First-principles data

Nb3RhC (Cmcm) / r2SCAN / Bader volume averaged over Nb sites: 14.1 Å3 / Bader volume averaged over Rh sites: 20.9 Å3 / Bader volume averaged over C sites: 11.3 Å3
NiMnTeO₆ (P4₂nm) / r2SCAN+U / Bader volume averaged over Ni sites: 8.2 Å3 / Bader volume averaged over Mn sites: 6.8 Å3 / Bader volume averaged over Te sites: 8.6 Å3 / Bader volume averaged over O sites: 11.5 Å3
ScPt₂In₂ intermetallic (Pmmn) / r2SCAN / Bader volume averaged over Sc sites: 10.8 Å3 / Bader volume averaged over Pt sites: 25.4 Å3 / Bader volume averaged over In sites: 19.6 Å3
RbGaSn₂F₈ (rubidium gallium tin fluoride) (P1̄) / r2SCAN+rVV10 / Bader volume averaged over Rb sites: 25.4 Å3 / Bader volume averaged over Ga sites: 6.4 Å3 / Bader volume averaged over Sn sites: 22.9 Å3 / Bader volume averaged over F sites: 14.1 Å3